Computed values

Compound & Space group & System & Method & Remark & Result \\
\hline
Ta$_{2}$C (tantalum hemicarbide) & P$\bar{3}$m1, trigonal & vacancy-mediated Cu diffusion, Ta-site substitutional–vacancy pair, vacancy also on the Ta site & RPBE on r²SCAN geometries & the same calculation in r2SCAN missed its lab check & Q at fixed vacancy concentration 2.21 eV \\
Yb-substituted m-phase HfO$_{2}$ (P21/c) with an Yb cation fraction of 12.5% and a compensating O-vacancy fraction of 3.12% & - & zero external stress, random alloy modelled by one Hf$_{28}$Yb$_{4}$O$_{62}$ SQS & HSE06 on r²SCAN+rVV10 geometries & not checked against measurements; 4f levels left out & ΔE$_{HOMO}$ relative to the polar Pca2_1 phase, aligned at the anions -0.02 eV; CBO with respect to the polar Pca21 phase, aligned at the anions -0.23 eV \\
amorphous Si-O-C network in which 9% of the atoms are C and none are H (model stoichiometry Si$_{42}$C$_{10}$O$_{64}$) & - & reaction Si-C + NH3 → Si-NH2 + H-C of one molecule with one Si-C bond, averaged over 3 representative bonds & r²SCAN on r²SCAN+rVV10 geometries & barely checked against measurements; the glass is a bond-switching model; probably about 0.2 eV too low, to judge by coupled cluster on molecules & energy of the activated complex relative to the free gas and the bare glass 3.50 eV \\
baddeleyite-type hafnium oxide & - & Sc$_\text{Hf}$-N$_\text{O}$ associate, charge +1, at a 3-fold site of O, C1 symmetry, local vibrational mode: the only one, mainly a stretch of O-N & HSE06 at r²SCAN's lattice & its lab check passed, but had no case like this & wave number within the harmonic approximation 1040 1/cm \\
B4 zinc oxide & - & Va$_\text{O}$ center, charge 0, atom: Zn with 3 O at 2.00 Å, 1.7 Å from the defect & DFT (r2SCAN) & the vacancy's electrons may be shared out unevenly & ground-state partial charge on zinc from Bader analysis 0.95 e; Zn Bader charge variation ΔQ with respect to the perfect lattice -0.32 e \\
amorphous Si$_{3}$N$_{4}$ film surface with NH$_{2}$ and NH site densities of 4.3 and 4.3 nm⁻², respectively & - & reaction [C6H4N3]* + Hf(NMe2)4 → NMe2* + [C6H4N3]Hf(NMe2)3 (Hf(NMe2)4 = tetrakis(dimethylamido)hafnium) at a full inhibitor layer of benzotriazole (bound by benzotriazole + NH2* → C6H4N3* + NH3; 3.4 per nm²), less one molecule per cell,, supercell area of 1.16 nm² & rev-vdW-DF2//r²SCAN+rVV10 & not checked against measurements; from a constrained structure, not a true saddle; its edge-sharing tetrahedra may be unusually reactive; one patch of a glass that a learned potential made; the slab has a lower form; the top may be a constrained point on the way into the layer & transition-state energy relative to the separated reactants 0.93 eV \\
clean Ge(001)-(2×1) & - & neutral As atom on Ge's site, surface supercell of 1.28 nm² & r²SCAN+rVV10 & - & mean As–host bond length with As in the top atomic layer 2.48 Å; average As–host bond length for As in the second atomic layer 2.51 Å; mean length of the As atom's bonds to the host (in the third atomic layer (between the dimer rows)) 2.51 Å; mean length of the As atom's bonds to the host (in the third atomic layer (under a dimer row)) 2.48 Å; mean length of the As atom's bonds to the host (in the fourth atomic layer (between the dimer rows)) 2.52 Å; mean length of the As atom's bonds to the host (in the fourth atomic layer (under a dimer row)) 2.48 Å \\
NiAl (nickel monoaluminide) & Pm$\bar{3}$m, cubic & freestanding 0.79-nm-diameter nanowire oriented along the [100] direction, 12 atoms per unit cell, composition Al$_{6}$Ni$_{6}$ & DFT (r2SCAN) & magnetic here, unlike the bulk, perhaps spuriously & average relaxation-induced bond strain with respect to the ideal as-cut geometry -1.6 %; max. NW cross-sectional width (nucleus to nucleus) 6.9 Å \\
reaction Al(Me-amd)* → Al* + Me-amd* on Al/Rh-terminated RhAl(110) & - & Me-amd: N,N'-dimethylacetamidinate & RPBE//rev-vdW-DF2 & DFT didn't follow the whole path & activation barrier relative to the adsorbed reactant 2.07 eV \\
dissociation of SiIOH* into SiOH* and I* on Si-terminated hexagonal MoSi$_{2}$(10$\bar{1}$1) & - & - & harmonic transition-state theory on optB88-vdW//rev-vdW-DF2 & the same calculation in rev-vdW-DF2 missed its lab check on barriers; the surface itself rearranges; the saddle has no imaginary mode on a rigid slab; the barrier may be too low, as DFT didn't follow the whole path & log10 of the reverse rate coefficient in s⁻¹ per surface site at 300 °C, for unit coverages of the reacting species 5.8 \\
CuS2 & Pa-3 & r2SCAN structure & r²SCAN + Boltzmann transport with a constant mean free path & this method missed its lab check & n$_{H}$(295 K) from the magnitude of the mean Hall coefficient 3.19 ×10²² cm⁻³; Hall mobility per nanometre of carrier mean free path (T = 295 K) 1.51 cm² V⁻¹ s⁻¹ \\
full-Heusler Pd$_{2}$LiGe & - & DFT-r2SCAN optimised crystal structure & r²SCAN + spin-orbit coupling & the lattice has imaginary phonons at 295 K in one or more functionals & ⟨v$_{F}$⟩ 8.30 ×10⁵ m/s \\